First-principles data

According to DFT (PBEsol), Si self-diffusion along the Σ9 (221)[1-10] symmetric tilt grain boundary in diamond-cubic Si (charge 0) (remark: not checked against measurements; not relaxed in its magnetic state) has a formation energy of the Si vacancy of 3.15 eV.